| Crystal | Space group | Method | Remark | E<sub>form</sub> [eV/atom] |
|---|---|---|---|---|
| Rh<sub>2</sub>PdAl<sub>3</sub> | P4/mmm | optB88-vdW | - | -1.0 |
| Hg<sub>2</sub>Be<sub>3</sub>S<sub>2</sub>Te<sub>3</sub> | Imm2 | HSE06 | - | -0.4 |
| CaLa<sub>2</sub>PtAl<sub>3</sub>Ge<sub>2</sub> | Amm2 | r2SCAN | - | -0.9 |
| Mg<sub>2</sub>SeTe | R-3m | PET-OMat-S (machine-learned potential) | - | -1.0 |
| La<sub>2</sub>Pd<sub>2</sub>PAsO<sub>2</sub> | P4mm | SevenNet-0 (machine-learned potential) | doubtful: it relaxed to a cell whose proportions differ from the given one's by over 8% | -1.8 |
| Sr<sub>3</sub>Y<sub>2</sub>O<sub>6</sub> | I4/mmm | rVV10 | doubtful: it includes the strain energy of another functional's geometry | -3.2 |
| Na<sub>4</sub>HCl<sub>2</sub>Br | P2/m | vdW-DF-cx | - | -1.6 |
| Rb<sub>5</sub>K<sub>3</sub>S<sub>4</sub> | Pm | mBEEF | - | -1.2 |